Calculated properties

crystal	symmetry	case	functional	result
trigonal La2YAl3O9 (lanthanum yttrium aluminum oxide)	P-3m1, trigonal	-	PBE	calculated band gap 3.23 eV
monoclinic Al2Ga2O8Si	C2/m, monoclinic	(001) surface plane, 7.5 Å film	r2SCAN+D4	surface energy σ 1.78 J/m²